Simulation summary

Compound  Case  Method  Remark  Result
atomic P adlayer on Si-terminated Mo₃Si(110)  1.35 nm² cell  rev-vdW-DF2  not checked against measurements  adlayer formation energy per adsorbate at 0.7/nm², with gaseous PH₃ and H₂ as reference states -1.32 eV; adlayer formation energy per adsorbate at 3.0/nm², with gaseous PH₃ and H₂ as reference states -1.33 eV; adlayer formation energy per adsorbate at 5.9/nm², with gaseous PH₃ and H₂ as reference states -1.07 eV; adlayer formation energy per adsorbate at 8.9/nm², with gaseous PH₃ and H₂ as reference states -0.99 eV; adlayer formation energy per adsorbate at 10.3/nm², with gaseous PH₃ and H₂ as reference states -0.89 eV; adlayer formation energy per adsorbate at 11.8/nm², with gaseous PH₃ and H₂ as reference states -0.78 eV
(CH₃)₃CN overlayer on Mo(321)  1.67 nm² cell  r2SCAN+rVV10//rev-vdW-DF2  not checked against measurements  ΔEf per adsorbate at θ = 4.2 nm⁻² (ref. CH₄(g), NH₃(g), H₂(g)) 1.45 eV
atomic hydrogen overlayer on the silicon-terminated (021) face of C49-TiSi₂ (unit cell with a < c < b)  1.36 nm² cell  RPBE//rev-vdW-DF2  not checked against measurements; the surface itself rearranges  mean formation energy per adsorbate at 22.1 per nm², against H₂(g) 0.03 eV; mean formation energy per adsorbate at 23.6 per nm², against H₂(g) 0.05 eV
B/Co(0001) adlayer system with atomic B  0.85 nm² cell  r2SCAN+rVV10//rev-vdW-DF2  not checked against measurements; the surface itself rearranges; lies above a mixture of thinner and denser layers in rev-vdW-DF2; its magnetic state may differ from rev-vdW-DF2's  adlayer formation energy per adsorbate at 16.5/nm², with gaseous BH₃ and H₂ as reference states -0.98 eV; adlayer formation energy per adsorbate at 18.8/nm², with gaseous BH₃ and H₂ as reference states -1.00 eV
an adlayer of atomic H on Ir(111)  1.03 nm² cell  r2SCAN+rVV10//rev-vdW-DF2  -  mean formation energy per adsorbate at 15.5 per nm², against H₂(g) -0.54 eV; mean formation energy per adsorbate at 17.4 per nm², against H₂(g) -0.51 eV; mean formation energy per adsorbate at 21.3 per nm², against H₂(g) -0.45 eV; mean formation energy per adsorbate at 23.3 per nm², against H₂(g) -0.42 eV
adlayer of dmpd on Ru(10-15)  1.35 nm² cell, dmpd: 2,4-dimethylpentadienyl  RPBE//rev-vdW-DF2  not checked against measurements  adlayer formation energy per adsorbate at 0.7/nm², with gaseous CH₄ and H₂ as reference states 5.69 eV; adlayer formation energy per adsorbate at 1.5/nm², with gaseous CH₄ and H₂ as reference states 6.00 eV; adlayer formation energy per adsorbate at 2.2/nm², with gaseous CH₄ and H₂ as reference states 7.29 eV; adlayer formation energy per adsorbate at 3.0/nm², with gaseous CH₄ and H₂ as reference states 7.75 eV
an adlayer of atomic B on Ni(111)  0.85 nm² cell  r2SCAN+rVV10//rev-vdW-DF2  not checked against measurements  adlayer formation energy per adsorbate at 1.2/nm², with gaseous BH₃ and H₂ as reference states -0.78 eV; adlayer formation energy per adsorbate at 23.6/nm², with gaseous BH₃ and H₂ as reference states -1.10 eV
C adatom overlayer on Hf/N-terminated HfN(100)  1.03 nm² cell  r2SCAN+rVV10//rev-vdW-DF2  not checked against measurements; the program warned about an electronic state  adlayer formation energy per adsorbate at 1.0/nm², with gaseous CH₄ and H₂ as reference states 2.62 eV; adlayer formation energy per adsorbate at 3.9/nm², with gaseous CH₄ and H₂ as reference states 2.43 eV; adlayer formation energy per adsorbate at 5.8/nm², with gaseous CH₄ and H₂ as reference states 2.71 eV
Al adatom layer on Al/Co-terminated CoAl(110)  0.91 nm² cell  RPBE//rev-vdW-DF2  not checked against measurements  mean formation energy per adsorbate at 14.3 per nm², against Al(s) -0.41 eV; mean formation energy per adsorbate at 15.4 per nm², against Al(s) -0.35 eV
layer of I(ads) on N-terminated ε-TaN(101̄1)  1.12 nm² cell  RPBE//rev-vdW-DF2  not checked against measurements  mean formation energy per adsorbate at 6.3 per nm², against I2(g) -1.40 eV
CH₃O adlayer on the Si-terminated CoSi₂ (111) facet  1.12 nm² cell  rev-vdW-DF2  not checked against measurements  ΔEf per adsorbate at θ = 0.9 nm⁻² (ref. CH₄(g), H₂O(g), H₂(g)) 0.31 eV
H/Rh(211) adlayer system with atomic H  1.07 nm² cell  rev-vdW-DF2  -  mean formation energy per adsorbate at 20.6 per nm², against H₂(g) -0.41 eV; mean formation energy per adsorbate at 22.5 per nm², against H₂(g) -0.37 eV; mean formation energy per adsorbate at 23.4 per nm², against H₂(g) -0.36 eV
OH(ads) on Ti₅Si₃(0001), mixed Si–Ti termination  1.44 nm² cell  r2SCAN+rVV10//rev-vdW-DF2  not checked against measurements; the surface itself rearranges; run without spin, with rev-vdW-DF2's change with spin added  adlayer formation energy per adsorbate at 8.3/nm², with gaseous H₂O and H₂ as reference states -1.45 eV; adlayer formation energy per adsorbate at 12.5/nm², with gaseous H₂O and H₂ as reference states -1.21 eV
an adlayer of CH3O on Al-terminated θ-CuAl2(001)  1.46 nm² cell  optB88-vdW//rev-vdW-DF2  not checked against measurements  ΔEf per adsorbate at θ = 0.7 nm⁻² (ref. CH₄(g), H₂O(g), H₂(g)) -0.58 eV; ΔEf per adsorbate at θ = 2.7 nm⁻² (ref. CH₄(g), H₂O(g), H₂(g)) -0.49 eV
layer of Cl adatoms on the Si-terminated (101̄1) surface of hexagonal MoSi₂  1.07 nm² cell  RPBE//rev-vdW-DF2  not checked against measurements; the surface itself rearranges; may be far too high, as forms that rebuild the surface were set aside  mean formation energy per adsorbate at 11.2 per nm², against Cl₂(g) -1.15 eV; mean formation energy per adsorbate at 12.2 per nm², against Cl₂(g) -1.09 eV; mean formation energy per adsorbate at 14.1 per nm², against Cl₂(g) -0.82 eV
adlayer of Cp on Al/Rh-terminated RhAl(110)  1.01 nm² cell  r2SCAN+rVV10//rev-vdW-DF2  not checked against measurements; a forced packing, past saturation  adlayer formation energy per adsorbate at 5.9/nm², with gaseous CH₄ and H₂ as reference states 7.19 eV
adlayer of Me-amd on Al-terminated RuAl(100)  1.07 nm² cell, Me-amd: N,N'-dimethylacetamidinate  optB88-vdW//rev-vdW-DF2  not checked against measurements  ΔEf per adsorbate at θ = 0.9 nm⁻² (ref. CH₄(g), NH₃(g), H₂(g)) 1.89 eV; ΔEf per adsorbate at θ = 1.9 nm⁻² (ref. CH₄(g), NH₃(g), H₂(g)) 1.84 eV; ΔEf per adsorbate at θ = 2.8 nm⁻² (ref. CH₄(g), NH₃(g), H₂(g)) 1.86 eV; ΔEf per adsorbate at θ = 3.7 nm⁻² (ref. CH₄(g), NH₃(g), H₂(g)) 2.15 eV
Co adatom layer on Co/Si-terminated CoSi(100)  1.17 nm² cell  RPBE//rev-vdW-DF2  not checked against measurements  mean formation energy per adsorbate at 0.9 per nm², against Co(s) 0.96 eV; mean formation energy per adsorbate at 20.5 per nm², against Co(s) 0.28 eV; mean formation energy per adsorbate at 23.0 per nm², against Co(s) 0.39 eV
adlayer of Cp on Ni/Si-terminated NiSi(010) (axes b < a < c)  1.16 nm² cell  RPBE//rev-vdW-DF2  not checked against measurements  adlayer formation energy per adsorbate at 0.9/nm², with gaseous CH₄ and H₂ as reference states 5.84 eV; adlayer formation energy per adsorbate at 1.7/nm², with gaseous CH₄ and H₂ as reference states 6.06 eV; adlayer formation energy per adsorbate at 2.6/nm², with gaseous CH₄ and H₂ as reference states 6.28 eV; adlayer formation energy per adsorbate at 3.5/nm², with gaseous CH₄ and H₂ as reference states 6.67 eV
adsorption layer of CH₃O on the molybdenum/nitrogen-terminated (001) facet of beta-phase Mo₂N  1.08 nm² cell  rev-vdW-DF2  not checked against measurements  ΔEf per adsorbate at θ = 9.3 nm⁻² (ref. CH₄(g), H₂O(g), H₂(g)) 0.07 eV; ΔEf per adsorbate at θ = 11.1 nm⁻² (ref. CH₄(g), H₂O(g), H₂(g)) 0.36 eV
CHC(ads) on Al₃Sc(111), mixed Al–Sc termination  1.16 nm² cell  RPBE//rev-vdW-DF2  not checked against measurements; lies above a mixture of thinner and denser layers in rev-vdW-DF2  adlayer formation energy per adsorbate at 3.4/nm², with gaseous CH₄ and H₂ as reference states 3.89 eV
an adlayer of NH on Si-terminated NiSi2(111)  1.15 nm² cell  rev-vdW-DF2  not checked against measurements  adlayer formation energy per adsorbate at 0.9/nm², with gaseous NH₃ and H₂ as reference states 0.39 eV
adlayer of atomic N on Al-terminated D023-ZrAl3(110)  1.47 nm² cell  r2SCAN+rVV10//rev-vdW-DF2  not checked against measurements  mean formation energy per adsorbate at 0.7 per nm², against N₂(g) -1.50 eV; mean formation energy per adsorbate at 2.0 per nm², against N₂(g) -1.41 eV
F/W(110) adlayer system with atomic F  1.14 nm² cell  RPBE//rev-vdW-DF2  may be far too high, as forms that rebuild the surface were set aside  mean formation energy per adsorbate at 22.8 per nm², against F₂(g) -2.48 eV